Task: estimate the RPBE//rev-vdW-DF2 result for the reaction Rh(Cp)* + O* → Rh(cyclo[CCHCHCHCH])* + OH* on Rh(100) (remark: this method puts whole depositions too far uphill; an adsorbate's ring lies on the surface, and has nearly left its metal).
Answer: reaction energy for separately adsorbed reactants and products 0.46 eV

Task: estimate the r2SCAN+rVV10//rev-vdW-DF2 result for the reaction N2H4* → 2 NH2* on Ru(0001) precovered with 2.0 tmm per nm² (1.02 nm² cell, tmm: trimethylenemethane) (remark: not checked against measurements).
Answer: reaction energy for separately adsorbed reactants and products -1.96 eV